Simulation summary

Stillinger-Weber (force field) run on HgZnSeS (space group Cc) (remark: without LO-TO splitting) finished: highest Γ-point phonon frequency = 432 cm^-1
r²SCAN run on LaPtIn₃ (space group I4mm), under biaxial strain of -1% in the (001) plane finished: lattice strain Δd/d_0 of the (001) planes = 2.182 %
r²SCAN+D3(BJ) run on Ra2AuInO4 (space group P4/mmm), +1.5% biaxial strain in the (110) plane, other dimensions held finished: energy relative to the unstrained structure = 5.773 meV per atom, mean in-plane stress (negative in compression) = 3.146 GPa
PBEsol+SOC run on La₂AgIn₃ (space group P3m1) finished: D(E) averaged from about 0.2 eV below to about 0.2 eV above E_F = 0.272 states/eV per atom
PBEsol run on K3RbBeAs2 (space group R3m) finished: conduction-band effective mass = 0.26 m_0
HSE06 run on β-Sn (space group I41/amd), -1% uniaxial strain along [001] finished: theoretical band gap = 0.00 eV [observed: unstrained Sn (I41/amd): band gap 0 eV (a metal, no gap)]
r²SCAN run on Hf3VC2N2 (space group P4mm) finished: cell volume per atom = 11.6 Å³ per atom
HSE06 run on CaWO4 (space group I41/a), +1% uniaxial strain along [001] finished: theoretical min. direct gap = 5.833 eV, energy relative to the unstrained structure = 0.411 meV per atom, applied uniaxial stress (σ > 0 for tension) = 0.980 GPa
HSE06 run on KFeO₃ (space group R3) finished: theoretical min. direct gap = 2.668 eV, largest local spin magnetic moment μ_spin = 2.778 Bohr magnetons
rMS-RPBEl run on CsRb₃S₂ (space group P4̄m2) finished: cell volume per atom = 44.3 Å³ per atom
HISS run on SrNiSi (space group P4/nmm), +1% biaxial strain in the (001) plane finished: softest optical mode frequency at q = 0 (negative if unstable) = 43.83 cm^-1
LDA run on Pt₃Al (space group Pm3̄m) finished: softest optical mode frequency at q = 0 (negative if unstable) = 103.2 cm^-1
PBEsol run on HfTiNbGa (space group P4mm) finished: softest optical mode frequency at q = 0 (negative if unstable) = 132.2 cm^-1
r²SCAN+D3(BJ) run on PtBr₃I (space group C2/m) finished: theoretical band gap = 0.43 eV
GLLB-SC run on Zr3Pt3GeSi2 (space group Imm2) (remark: doubtful) finished: conduction-band effective mass = 0.93 m_0
OFR2 run on NaIn₂GaI₄ (space group P2/m) finished: theoretical band gap = 1.24 eV
PBEsol run on HfGeS2 (space group R-3m), on the lattice of HfSnS2 finished: softest optical mode frequency at q = 0 (negative if unstable) = -35.00 cm^-1
HSE06 run on CsRbCd₂P₂ (space group P4mm) (remark: without LO-TO splitting) finished: highest Γ-point phonon frequency = 247 cm^-1
r²SCAN run on KGaC (space group P6₃/mmc) finished: length of lattice vector a = 3.472 Å, length of lattice vector c = 10.34 Å, mass density = 3.716 g/cm³, average nearest-neighbour interatomic distance = 2.427 Å, mean interatomic distance between gallium and its 3 nearest neighbouring atoms = 2.005 Å
r²SCAN run on Ga₅In₃N₈ (space group P3m1) finished: theoretical min. direct gap = 0.693 eV
PBEsol run on Sr₂AuBiO₆ (space group C2/m), under biaxial strain of -0.8% in the (010) plane finished: static dielectric constant κ = 17.7
HSE06 run on Mg₂PtAl (space group P6₃/mmc) (remark: without LO-TO splitting) finished: highest Γ-point phonon frequency = 344 cm^-1
TM run on Ti₂TaSb (space group P4/mmm) finished: theoretical band gap = 0.00 eV
PBEsol run on NbZn₂Ag (space group P4/mmm) finished: θ_D^el = 326.5 K
r²SCAN run on NaNCO (space group R-3), on the lattice of AgNCO finished: softest optical mode frequency at q = 0 (negative if unstable) = 55.36 cm^-1, ⟨ε_∞⟩ = 2.095, isotropically averaged refractive index n(λ → ∞) = 1.447, signed birefringence (n_ε − n_ω) = 0.276
HSE06 run on NaAlSi (space group P6̄m2) finished: ΔH_f = 0.01 eV per atom
TM run on Rb2K2BeAsP (space group R3m) finished: cell volume per atom = 34.4 Å³ per atom
EAM (force field) run on WMo₈ (space group I4/mmm), under biaxial strain of +2.4% in the (100) plane (remark: without LO-TO splitting) finished: highest Γ-point phonon frequency = 242 cm^-1
vdW-DF2 run on Sc₆AlGaSi₄ (space group C2/m), under biaxial strain of +0.8% in the (001) plane finished: D(E) averaged from about 0.4 eV below to about 0.4 eV above E_F = 0.621 states/eV per atom, energy relative to the unstrained structure = 1.395 meV per atom, mean in-plane stress (negative in compression) = 1.565 GPa
AM05 run on Hf₂TaN₃ (space group C2/m) finished: cell volume per atom = 11.1 Å³ per atom
WC+SOC run on γ-molybdenum monocarbide finished: D(E) averaged from about 0.2 eV below to about 0.2 eV above E_F = 0.214 states/eV per atom, average Fermi velocity = 5.618 10⁵ m/s
HSE03 run on CoAuSn₄ (space group P4/mmm) finished: cell volume per atom = 22.1 Å³ per atom